First-principles data

Q: What does DFT (r2SCAN) give for a neutral gallium vacancy (VGa) (next to 2 As and 2 Sb) in InGa3Sb3As (Amm2) (32-atom host supercell)?
A: The mean outward NN displacement Δr around the defect is -0.126 Å and the maximum host-atom displacement Δr_max is 0.265 Å.

Q: What does DFT (PBE) give for a neutral tin-on-hafnium antisite defect (SnHf) (8-fold site) in Hf2SnSiO8 (I-4m2) (24-atom host supercell)?
A: The mean outward NN displacement Δr around the defect is 0.018 Å and the maximum host-atom displacement Δr_max is 0.070 Å.

Task: estimate the DFT (PBEsol) result for a neutral Pt vacancy in orthorhombic PtSi (Pnma) (32-atom cell).
Answer: mean outward NN displacement Δr around the defect -0.104 Å and maximum host-atom displacement Δr_max 0.235 Å

Task: estimate the DFT (LDA) result for a neutral arsenic vacancy (VAs) (site 1 of 5) in Al6PAs5 (Cm) (24-atom host supercell).
Answer: mean outward NN displacement Δr around the defect -0.164 Å and maximum host-atom displacement Δr_max 0.449 Å

Q: What does DFT (PBE) give for a neutral P vacancy in Mg4P2Se (P4/mmm) (28-atom cell)?
A: The mean outward NN displacement Δr around the defect is 0.222 Å and the maximum host-atom displacement Δr_max is 0.233 Å.

Task: estimate the PBE+D3(BJ) result for a neutral sulfur vacancy (VS) (next to 1 Mo and 2 Zr) in ZrMoS4 (Pmma) (24-atom host supercell).
Answer: mean outward NN displacement Δr around the defect 0.120 Å and maximum host-atom displacement Δr_max 0.324 Å

Task: estimate the DFT (PBEsol) result for a neutral cadmium vacancy (VCd) (site 2 of 6) in Cd6SSe2Te3 (P3m1) (36-atom host supercell).
Answer: mean outward NN displacement Δr around the defect -0.172 Å and maximum host-atom displacement Δr_max 0.368 Å

Task: estimate the DFT (PBEsol) result for a neutral germanium vacancy (VGe) (site 12 of 15) in ordered Si0.0625Ge0.9375 (P3m1) (48-atom host supercell).
Answer: mean outward NN displacement Δr around the defect -0.444 Å and maximum host-atom displacement Δr_max 0.450 Å